DFT-r2SCAN run on Mn2GaV2Se8 (Imm2) finished: V 3d-band center vs. E_F (occupied states) = -1.85 eV, 4p-projected electron count per Se site in the occupied bands = 4.6, Se 4p-band center vs. E_F (occupied states) = -3.11 eV